Simulation summary

biaxially strained (+3.0%) clean Si(001)-(2×1), reaction Sb (adatom) + Si (top layer) → Sb (top layer) + Si (adatom) (an adatom's exchange into the top layer), 2.51 nm² cell
functional: rev-vdW-DF2//r2SCAN+rVV10
remark: not checked against measurements; a bare dimer is flat rather than buckled in some state; a structure isn't fully relaxed; its electronic state is in doubt; on this stretched face a flat dimer may be lower
reaction energy: 0.23 eV

reaction Al(N(CH3)2)Br2* → Al(N(CH3)2)Br* + Br* on Al-terminated D023-ZrAl3(110)
functional: optB88-vdW//rev-vdW-DF2
remark: this method puts whole depositions too far uphill
ΔE_rxn (species adsorbed separately): -0.06 eV

bare, siloxane-bridged (0001) surface of α-quartz SiO2, reaction GaMe3 → GaMe2* + Me* (dissociative adsorption), 1.44 nm² cell
functional: RPBE//r2SCAN+rVV10
remark: not checked against measurements; another bond may react more easily; may be largely strain
product energy relative to the isolated reactants: 3.68 eV

(111) surface of germanium with every outermost atom terminated by a single hydrogen atom, etch step (*Ge)3GeF + HF(g) + NH3(g) → (*Ge)2GeF2 + *GeH + NH3(g) (HF breaking the Ge-Ge back bond, with NH3 as the proton's relay), 1.25 nm² cell
functional: r2SCAN+rVV10
remark: not checked against measurements
E_rxn (non-interacting products minus non-interacting reactants): 0.24 eV

hydroxylated monoclinic HfO2(-111) surface with terminal and bridging OH densities of 2.3 and 2.3 nm⁻², respectively, reaction Cr(CO)6 → Cr(CO)5* + CO (neutral ligand's displacement), 1.31 nm² cell
functional: RPBE//r2SCAN+rVV10
remark: not checked against measurements
reaction energy with both reactants and products at infinite separation: 1.44 eV
reaction energy ΔE, separated reactants → adsorbed products (before desorption): 1.34 eV
desorption energy of the volatile product: 0.10 eV

amorphous InGaZnO4, reaction Zn-O + HCl → Zn-Cl + H-O of one molecule with one Zn-O bond, mean over 3 typical bonds
functional: r2SCAN on r2SCAN+rVV10 geometries
remark: the same calculation in r2SCAN+rVV10 missed its lab check on reaction energies; a learned potential made the glass; the search is unsure in glasses with a metal; many such bonds gave no path; at some sites the attacked bond doesn't fully break; at some sites it includes a lasting rearrangement of the glass
reaction energy ΔE referenced to the isolated molecule and the bare glass, negative if favorable: 1.04 eV

Co(0001) bearing 10.7 terrace F per nm², etch step *CoF + *F → CoF2(g) (the Co is an adatom, and takes F from the terrace), 0.84 nm² cell
functional: RPBE//r2SCAN+rVV10
remark: not checked against measurements; its electronic state is in doubt; the open-shell product is less sure
ΔEr for forming the separated products: 0.33 eV
energy to desorb the gaseous product: 0.60 eV
desorption energy of the gaseous product from its lowest adsorbed form found: 0.88 eV

dissociation of adsorbed H2O into adsorbed OH and H on CH2CHCH2-precovered Mo(321) (2.7 CH2CHCH2 per nm²), 1.11 nm² cell
functional: r2SCAN+rVV10//rev-vdW-DF2
remark: not checked against measurements; the layer rearranges into a higher form than its reference, and a lower one may exist
ΔE_rxn (species adsorbed separately): -1.96 eV

dissociation step *CCH2CHCCCHCHC → *CH2CHCCCHCHC + *C on the (100) facet of Ir
functional: RPBE//rev-vdW-DF2
remark: not checked against measurements
ΔE_rxn (species adsorbed separately): -0.29 eV

decomposition of surface-bound Pt(cyclo-CCHCHCHCH)(CH3)3 to adsorbed Pt(CH3)3 and adsorbed cyclo-CCHCHCHCH on platinum (111)
functional: optB88-vdW//rev-vdW-DF2
remark: this method puts whole depositions too far uphill; an adsorbate's ring lies on the surface, and has nearly left its metal; a pose with a barely broken bond is lower
ΔE_rxn (species adsorbed separately): -0.04 eV

the reaction CH2CCH* → CHCCH* + H* on N/Ti-terminated TiN(100)
functional: r2SCAN+rVV10//rev-vdW-DF2
remark: not checked against measurements
ΔE_rxn (species adsorbed separately): 1.17 eV

Si0.5Ge0.5(100)-(2×1), with one H on each dimer atom, etch step H(g) → H (on the site's neighbour Si), with none of the surface's bonds parted (the first reaction of H• near the Si-Si back bond of (*Si)2SiH2; once the site has reacted with 1 H2), near the site: one Si that starts bonded to Si at 2.35, Si at 2.36, Si at 2.39 and Ge at 2.41 Å, 1.22 nm² cell
functional: HSE06-D3(BJ)//r2SCAN+rVV10
remark: not checked against measurements; one random arrangement of the alloy
ΔE (separated reactants → product): -0.66 eV